{"formula": "Ta at the Cu Σ11 (332) symmetric tilt GB with [11̄0] tilt axis (fcc)", "case": "substituting for Cu 0.7 Å from the boundary plane, one solute atom per 1.20 nm²", "xc": "r2SCAN", "remark": "this method missed its lab check", "segregation energy ΔE_seg from a bulk Cu substitutional site (negative if bound) [eV]": -0.19}